Simulation summary

crystal & space group & case & method & remark & result & experimental value \\
\hline
Cs2Zn2Cl3Br3 & P-6m2 & -1.2% biaxial strain in the (10-10) plane & PBE & - & average electron effective mass 0.37 m_0 & - \\
MnFe$_2$ & P$\bar{3}$m1, no. 164 & - & MEAM (force field) & - & atomic volume 11.9 Å3/atom & - \\
ordered Mg$_{0.5}$Hg$_{0.5}$Te$_{0.25}$Se$_{0.75}$ & R3m, no. 160 & - & PBE0 & - & computed bandgap energy 1.47 eV & - \\
D022 vanadium trialuminide & - & - & PBE & - & B$_0$ 121 GPa & - \\
Ti$_5$Co$_{11}$ & P4mm, no. 99 & - & PBEsol & - & atomic volume 11.5 Å3/atom & - \\
ordered Sn$_{0.5}$Ge$_{0.5}$Se$_{0.25}$Te$_{0.75}$ & Cm, no. 8 & under uniaxial strain of -1% in the [001] direction & PBE & doubtful: the gap is so narrow that the bands may be inverted & direction-averaged hole mass m$_h$ (harmonic mean) 0.275 m_0 & - \\
CuZnSSe & P3m1, no. 156 & under biaxial strain of -1% in the (10$\bar{1}$0) plane & PBE & - & electronic DOS in a window of about ±0.2 eV centered on the Fermi energy 0.479 states/eV per atom; average Fermi velocity 3.913 10⁵ m/s; total energy per atom referenced to zero strain 1.437 meV/atom; average of the two in-plane principal stresses (tension taken as positive) -1.003 GPa & - \\
CuPt-ordered InSb$_{0.5}$As$_{0.5}$ & - & under biaxial strain of +2.4% in the (0001) plane, other dimensions fixed & r2SCAN & doubtful & electronic DOS in a window of about ±0.2 eV centered on the Fermi energy 0.021 states/eV per atom & - \\
ordered FeS$_{0.5}$Se$_{0.5}$ & - & two-dimensional structure & PBEsol & doubtful & distance from iron to the closest atom in its first coordination shell 2.135 Å & - \\
CoPtFe & I4mm & - & PET-OMat-S (machine-learned potential) & - & G$_H$ 39.69 GPa; Hill-averaged Young's modulus 111.0 GPa; c$_{11}$ 266.7 GPa; c$_{12}$ 94.47 GPa; c$_{13}$ 185.0 GPa; c$_{33}$ 202.4 GPa & - \\
PtNiCo$_2$ & C2/m, no. 12 & - & PET-OMat-S (machine-learned potential) & - & minimum optical phonon frequency ω$_{min}$ at the Γ point (imaginary modes negative) 115.1 cm-1 & - \\
magnetite (ferroferric oxide) & - & under biaxial strain of +1.6% in the (001) plane & PBE & - & magnetization M 0.57 μB/atom & unstrained Fe3O4 (spinel, Fd-3m): saturation moment per atom = 0.6 μB (from saturation magnetisation) \\